First-principles data

1. O₂Si (space group C222₁, no. 20), uniaxial [001] strain of +1.5%: DFT-PBEsol mean electronic relative permittivity 2.209, long-wavelength refractive index (mean over directions) 1.486; vs measured: unstrained O2Si (amorphous): electronic permittivity 2.25, refractive index 1.46 (infrared)